Calculated properties

Crystal & Space group & Theory & Remark & Result \\
\hline
HfAs & P4/nmm, tetragonal & MS1 & - & atomic volume 19.2 Å³ per atom \\
HgZn$_4$S$_5$ & I-4, tetragonal & r2SCAN meta-GGA & - & CBM effective mass 0.18 m₀ \\
AuInAg$_2$ & P4/mmm, tetragonal & HSE06 hybrid DFT & doubtful & mean Fermi velocity ⟨v$_F$⟩ 11.60 10⁵ m/s \\
ZrAu & P4/nmm, tetragonal & HSE06 hybrid DFT & doubtful: it includes the strain energy of another functional's geometry & ΔE$_f$ -0.58 eV atom⁻¹ \\